With r2SCAN meta-GGA, we obtain for Ni$_{3}$MnS$_{4}$ (space group P$\bar{4}$3m, #215) a first-neighbor distance r(Mn–S) of 2.17 angstrom and a first-neighbor distance r(Ni–S) of 2.20 angstrom.